Crystal	Symmetry	Theory	Remark	Result
In3Rh2Zr3	P-62m	MS2	-	ΔEf -0.66 eV per atom
Br3Cl2In4Tl	C2/m	PBEsol	doubtful	harmonic mean of the directional hole effective masses 0.271 mₑ